DFT results

A neutral Mg vacancy in MgPtAl (space group Pnma) (24-atom cell) was studied in DFT-LDA, where its electronic density of states near the Fermi level (within about 0.4 eV) equals 0.366 states/eV per atom.

Zr3GeSi (space group C2/m) was studied in DFT-LDA, where its electronic density of states near the Fermi level (within about 0.4 eV) equals 0.723 states/eV per atom.

A B-for-C substitution (B(C)) (site 1 of 2) in Nb2TaCN2 (space group P3m1) (on 1 of 8 sublattice sites) was studied in HSE06 hybrid DFT, where its electronic density of states near the Fermi level (within about 0.4 eV) equals 0.243 states/eV per atom.

A neutral Au-on-Sn antisite defect (Au(Sn)) (site 4 of 4) in Sn8Cu5Au3 (space group P-3m1) (48-atom supercell) was studied in HSE06 hybrid DFT, where its electronic density of states near the Fermi level (within about 0.4 eV) equals 0.292 states/eV per atom.

An Ir-for-Ti substitution (Ir(Ti)) in cubic Al3Ti (Ir doping level: 25%) was studied in WC, where its electronic density of states near the Fermi level (within about 0.4 eV) equals 0.463 states/eV per atom.

Pd3ZrGe2 (space group Pmc21) was studied in r2SCAN+SOC, where its electronic density of states near the Fermi level (within about 0.4 eV) equals 0.529 states/eV per atom.

Within r2SCAN+SOC, a neutral Zr monovacancy (V(Zr)) in Pd2ZrSb (space group P63/mmc) (32-atom supercell) is found to have an electronic density of states near the Fermi level (within about 0.4 eV) of 0.553 states/eV per atom.

A Ge-for-As substitution (Ge(As)) (9-fold site) in MoHfAs (space group P31m) (on 1 of 9 sublattice sites) was studied in GGA-PBEsol, where its electronic density of states near the Fermi level (within about 0.4 eV) equals 0.536 states/eV per atom.

Within r2SCAN meta-GGA, Ge6Si3C (space group I-4m2) is found to have an electronic density of states near the Fermi level (within about 0.4 eV) of 0.051 states/eV per atom.

Within vdW-DF-cx, Ti2GaC MAX phase (space group P63/mmc) is found to have an electronic density of states near the Fermi level (within about 0.4 eV) of 0.387 states/eV per atom.

Within r2SCAN meta-GGA, Pt2B (space group Fddd) is found to have an electronic density of states near the Fermi level (within about 0.4 eV) of 0.276 states/eV per atom.

Within GGA-PBEsol, a N-for-O substitution (N(O)) in In2Ca6O (space group Fm-3m) (on 1 of 4 sublattice sites) (remark: doubtful) is found to have an electronic density of states near the Fermi level (within about 0.4 eV) of 0.726 states/eV per atom.